Computed values

Within r2SCAN, bcc Mo Σ5 (001) twist grain boundary containing Ag (substituting on the most open Mo site, one solute atom per 0.99 nm²) (remark: this method missed its lab check) is found to have an E_seg relative to a substitutional site in bulk Mo (negative if bound) of -0.94 eV.